First-principles data

rhombohedral zirconium vanadium nitride Zr4V3N7 in #160, scandium-on-zirconium substitution (Sc_Zr) (site 2 of 4), 25% Sc substitution
functional: DFT-LDA
average DOS within approximately ±0.4 eV of the Fermi level: 0.529 states/eV per atom

trigonal zirconium iron copper phosphide Zr3Fe2Cu2P4 in #164, tantalum-on-zirconium substitution (Ta_Zr) (next to 6 Cu and 6 P), 1/9 substitution
functional: SOGGA11
average DOS within approximately ±0.4 eV of the Fermi level: 0.585 states/eV per atom

orthorhombic Hf3Co intermetallic in #63
functional: r²SCAN
average DOS within approximately ±0.4 eV of the Fermi level: 1.112 states/eV per atom

Ni3In in P63/mmc, V substituting for In, 1 in 6
functional: GGA-PBEsol
remark: doubtful: the average over energy may be far from the value at the Fermi level itself, and can even change the other way
average DOS within approximately ±0.4 eV of the Fermi level: 1.181 states/eV per atom

tetragonal Sr2MgGa3Sn4 intermetallic in #115, neutral missing tin atom (V_Sn) (site 3 of 3), calculated in a cell of 30 atoms
functional: MS-B86bl
remark: doubtful: a label or description may not fit the structure that was computed
average DOS within approximately ±0.4 eV of the Fermi level: 0.424 states/eV per atom

hexagonal TiCr intermetallic in #194
functional: SCAN+rVV10
average DOS within approximately ±0.4 eV of the Fermi level: 1.270 states/eV per atom

tetragonal NpOSe in #129, sulfur-on-selenium substitution (S_Se), 1/8 substitution
functional: r²SCAN
remark: doubtful
average DOS within approximately ±0.4 eV of the Fermi level: 0.372 states/eV per atom
spin polarization near the Fermi level: 82.80 %

LaNiO3 in R-3c
functional: r²SCAN
average DOS within approximately ±0.4 eV of the Fermi level: 0.117 states/eV per atom
spin polarization near the Fermi level: 90.70 %
largest on-site spin moment: 1.008 μB

beta-Cr2N in P-31m, Al substituting for Cr, 1 in 18
functional: HSE
remark: doubtful: the cell isn't fully relaxed
average DOS within approximately ±0.4 eV of the Fermi level: 0.578 states/eV per atom

trigonal ordered PtSSe0.75Te0.25 in #156, neutral interstitial hydrogen (H_i), calculated in a cell of 36 atoms
functional: r²SCAN
average DOS within approximately ±0.4 eV of the Fermi level: 0.228 states/eV per atom

tetragonal YPd9In2 intermetallic in #123
functional: DFT-LDA
average DOS within approximately ±0.4 eV of the Fermi level: 0.708 states/eV per atom

Zr3S4Te2 in P3m1
functional: rev-vdW-DF2
average DOS within approximately ±0.4 eV of the Fermi level: 0.281 states/eV per atom

orthorhombic SrCoO2Br in #63
functional: r²SCAN
average DOS within approximately ±0.4 eV of the Fermi level: 0.100 states/eV per atom
spin polarization near the Fermi level: -99.98 %
largest on-site spin moment: 1.717 μB

WC-type ruthenium monoboride, lead-on-ruthenium substitution (Pb_Ru), 1/18 substitution
functional: DFT-LDA
average DOS within approximately ±0.4 eV of the Fermi level: 0.338 states/eV per atom

monoclinic Ti2Nb4Mo8AlAg in #12
functional: GGA-PBEsol
remark: doubtful: the average over energy may be far from the value at the Fermi level itself, and can even change the other way
average DOS within approximately ±0.4 eV of the Fermi level: 0.973 states/eV per atom

tetragonal cobalt(II) telluride in #129, bromine-on-tellurium substitution (Br_Te), 1/16 substitution
functional: HSE
average DOS within approximately ±0.4 eV of the Fermi level: 0.532 states/eV per atom

hexagonal strontium iridium nitride Sr3IrN3 in #176, neutral missing strontium atom (V_Sr), calculated in a cell of 28 atoms
functional: HSE
average DOS within approximately ±0.4 eV of the Fermi level: 0.397 states/eV per atom

triclinic tantalum tungsten titanium carbide Ta3WTi2C6 in #2
functional: DFT-LDA
average DOS within approximately ±0.4 eV of the Fermi level: 0.343 states/eV per atom

Ge7C in R3m, neutral Ge vacancy (site 1 of 3), under -1.6% of biaxial strain in the (111) plane, 32-atom cell
functional: SCAN
average DOS within approximately ±0.4 eV of the Fermi level: 0.260 states/eV per atom

tetragonal BaAu2AlSn intermetallic in #129, neutral missing aluminum atom (V_Al), calculated in a cell of 30 atoms
functional: r²SCAN
average DOS within approximately ±0.4 eV of the Fermi level: 0.384 states/eV per atom

Ta5Si3 in Fmmm, Sn substituting for Si (site 1 of 3), 1 in 12
functional: GGA-PBEsol
average DOS within approximately ±0.4 eV of the Fermi level: 0.367 states/eV per atom

orthorhombic vanadium niobium molybdenum telluride V2NbMoTe8 in #25, tin-on-vanadium substitution (Sn_V) (site 1 of 2), 1/4 substitution
functional: r2SCAN+rVV10
average DOS within approximately ±0.4 eV of the Fermi level: 0.481 states/eV per atom
spin polarization near the Fermi level: 5.75 %
largest on-site spin moment: 1.581 μB

tetragonal silver gallium selenide AgGa2Se4 in #82, zinc-on-gallium substitution (Zn_Ga) (site 2 of 2), 1/10 substitution
functional: GGA-PBEsol
average DOS within approximately ±0.4 eV of the Fermi level: 0.638 states/eV per atom

B8 aluminum arsenide, chromium-on-aluminum substitution (Cr_Al), 1/18 substitution
functional: r²SCAN
average DOS within approximately ±0.4 eV of the Fermi level: 0.170 states/eV per atom
spin polarization near the Fermi level: 7.81 %
total magnetic moment per cell: 2.866 μB
largest on-site spin moment: 3.086 μB

Ni7PtCu in Fmm2
functional: SOGGA
average DOS within approximately ±0.4 eV of the Fermi level: 1.511 states/eV per atom
spin polarization near the Fermi level: -58.48 %
largest on-site spin moment: 0.619 μB

fluorite plutonium dioxide, phosphorus-on-oxygen substitution (P_O), 6.25% P substitution
functional: GGA-PBEsol
remark: doubtful
average DOS within approximately ±0.4 eV of the Fermi level: 1.213 states/eV per atom
spin polarization near the Fermi level: 99.97 %

tetragonal TiRuAl5 intermetallic in #123
functional: WC
average DOS within approximately ±0.4 eV of the Fermi level: 0.437 states/eV per atom

rhombohedral hafnium niobium molybdenum nitride HfNb4MoN6 in #146, carbon-on-nitrogen substitution (C_N) (site 1 of 2), 8.33% C substitution
functional: DFT-LDA
average DOS within approximately ±0.4 eV of the Fermi level: 0.265 states/eV per atom

monoclinic In4HgSeTe2 in #10
functional: HSEsol
average DOS within approximately ±0.4 eV of the Fermi level: 0.322 states/eV per atom

cubic CaAu7 intermetallic in #225, neutral missing gold atom (V_Au) (next to 10 Au and 2 Ca), calculated in a cell of 32 atoms
functional: r²SCAN
average DOS within approximately ±0.4 eV of the Fermi level: 0.326 states/eV per atom

monoclinic Sc3PTe in #11
functional: rev-vdW-DF2
average DOS within approximately ±0.4 eV of the Fermi level: 0.837 states/eV per atom

YScCSe in P63mc, neutral Se vacancy, 32-atom cell
functional: HSE
average DOS within approximately ±0.4 eV of the Fermi level: 0.193 states/eV per atom